First-principles data

r2SCAN molecular dynamics gives the recoil ejection of SiBr from the surface of Si(111), with one H on each top Si atom, then modified (H replaced by Br: 5.2 per nm²) (kick along the outward normal to the group SiBr as a whole, which has 3 Si-Si bonds to the surface and whose Si lies 2.23 Å below the highest atom, 1.15 nm² cell at 0 K, one trajectory after a recoil of 16.42 eV) a maximum attractive force on the departing SiBr of 4.57 eV/Å, an outward z-displacement of SiBr at the point of maximum force of 1.12 angstrom, a polar ejection angle θ as the Si clears the surface of 5 deg, a kinetic energy of Si parallel to the surface at the moment of escape of 0.00 eV, a total kinetic energy of the slab atoms at the moment the Si comes clear of 1.26 eV and a displacement of the most displaced slab atom as the silicon atom clears the surface of 0.17 angstrom.